Simulation summary

Q: What does PBEsol ΔSCF on r²SCAN+rVV10 geometries give for a surface Si atom (bonded to H and 2 Si; level with the adsorbate-free surface's top heavy atom) beside intact adsorbed OH on (2×1)-reconstructed Si(100) surface with each dimer atom capped by one H (adsorbed at an areal density of 0.85/nm²) (remark: its lab check passed, but had no case like this; a bond of the surface opens)?
A: The core-level Si 2p3/2 binding energy (from the vacuum level of the adsorbate-free surface, calibrated to one measured line) is 104.03 eV and the core-level Si 2p3/2 binding-energy shift (relative to the substrate's own line) is 0.04 eV.